When a surface Hf atom (bonded to 6 O, and to F of the adsorbate; 1.6 Å below the adsorbate-free surface's top heavy atom; one of 2 alike) beside intact adsorbed HfF4 on monoclinic HfO2(-111) hydroxylated to 2.3 bridged and 2.3 terminal OH groups/nm² (adsorbed at a surface density of 0.76 × 10¹⁴ per cm²) is calculated with HSE06 ΔSCF on r2SCAN+rVV10 geometries (remark: its lab check passed, but had no case like this; less sure for a transition metal in a compound), the core-level Hf 4f7/2 binding-energy shift (relative to the substrate's own line) is 0.28 eV.